Simulation summary

At the DFT-LDA level, ZrTiN2Cl2 (Pmm2) shows a mean atomic volume of 17 Å3/atom.
At the DFT (PBEsol) level, Ag2CuSn (Pmn21) shows a mean atomic volume of 17 Å3/atom.